| crystal | symmetry | functional | remark | energy of mixing from MoCrAs4 and MoCrP4 in the Cm structure [meV/atom] |
|---|---|---|---|---|
| MoCrAsP3 | Cm | LDA | doubtful: it includes the strain energy of another functional's geometry | 38.10 |